1. Fe2O3 (P-1): r2SCAN+U ρ 4.82 g/cm^3, energy above the lowest-energy combination of other phases 68 meV/atom; vs experimental value: Fe2O3 (α (hematite), R-3c): density = 5.26 g/cm³
2. Al$_2$O$_3$ (Cmc2$_1$): DFT-r2SCAN ρ 2.58 g/cm^3, cohesive energy per atom 6.35 eV/atom; vs experimental value: Al2O3 (phase not stated): density = 3.97 g/cm³ (fibre), cohesive energy = 6.389 eV per atom (atomization enthalpy at 298 K, thermochemical cycle)